First-principles data

PBE run on SiGeC2, sheet (remark: doubtful: the cell and its end members may not have kept one structure) finished: enthalpy of mixing from the two-dimensional end members SiC and GeC of the same structure type = 5.705 meV/atom